| crystal | space group | case | method | remark | result |
|---|---|---|---|---|---|
| 4H-SiC | P63mc | Sc on Si's site next to interstitial F, 4H polytype, charge -2, Cs symmetry, local vibrational mode: the highest of 4, mostly of atoms other than the defect's F | RPBE at r2SCAN's lattice | - | vibrational frequency in the harmonic approximation 1042 1/cm |
| hydroxylated α-cristobalite SiO2(101) (single silanols, 4.9 OH/nm²) | - | band of the bend of OH bonded to Hf and Si (the lower in wavenumber of 2 such; one mode per cell) at the reacting site before the step Hf-O-H* + AlMe3 → Hf-O-AlMe2* + CH4 (earlier: HfCl4 binds at O-H and loses Cl as HCl, then H2O replaces the grafted group's Cl with OH, releasing HCl (three times)), 1.6 nm² cell | r2SCAN+rVV10 | such values missed their lab check in r2SCAN+rVV10; less sure, as it couples to atoms that were held | vibrational frequency in the harmonic approximation 521 1/cm |
| amorphous InGaZnO4 slab bearing 6.9 OH per square nanometer of surface | - | band of the O-H stretch of weakly hydrogen-bonded OH bonded to Ga (one mode per cell) at the reacting site before the step O-H* + WF6 → O-WF5* + HF, 1.2 nm² cell | r2SCAN+rVV10 | such values missed their lab check in r2SCAN+rVV10; one small patch, and a learned potential made the glass | vibrational frequency in the harmonic approximation 3688 1/cm; harmonic frequency with H replaced by D 2685 1/cm |
| Ru(0001) covered by a quarter monolayer of hcp-hollow O in a (2×2) structure | - | band of the bend of CH bonded to two C and Pt (mixed with the C-C stretch of CH bonded to two C and Pt; rock of CH3 bonded to C; the 4th highest in wavenumber of 7 such; one mode per cell) at the reacting site after the step Pt(MeCp)Me3 → Pt(MeCp)Me2* + Me*, 1.0 nm² cell | rev-vdW-DF2 | such values missed their lab check in r2SCAN+rVV10; the product may have lower forms | vibrational frequency in the harmonic approximation 982 1/cm |